First-principles data

Compound, Symmetry, System, Method, Result
tetragonal Ca1 Cl2 Cs2 I2, "I4/mmm, No. 139", -, r2SCAN, hole effective mass mh* harmonically averaged over directions 1.258 m₀
ScAuAg, I4mm, "(110) surface, 7.4 Å film", PBEsol, electron work function 4.18 eV